Computed values

Compound; Case; Theory; Remark; Fraction of holes in layer 1 from the bottom at p = 3×10¹³ cm⁻²; Fraction of holes in layer 2 from the bottom at p = 3×10¹³ cm⁻²; Fraction of holes in layer 3 from the bottom at p = 3×10¹³ cm⁻²; Fraction of holes in layer 1 from the bottom at p = 1×10¹³ cm⁻²; Fraction of holes in layer 2 from the bottom at p = 1×10¹³ cm⁻²; Fraction of holes in layer 3 from the bottom at p = 1×10¹³ cm⁻²
3-layer H-MoTe2 with AbA CaC AbA stacking; sites lettered from the bottom, anions in capitals, doped by two symmetric gates, carriers at 300 K, atoms held fixed; rev-vdW-DF2; not checked against measurements; 0.37; 0.27; 0.37; 0.33; 0.35; 0.33